First-principles data

Within r²SCAN, Dy2CoSi2 in C2/m is found to have an elongation of the equilibrium crystal habit of 1.24, a flatness of the equilibrium crystal shape of 1.184, a percentage area of the main crystallographic form in the equilibrium habit of 31 %, an area-averaged γ of the equilibrium crystal shape (ECS) of 1.34 J/m² and an E_f of a 5 nm nanoparticle of -0.569 eV/atom.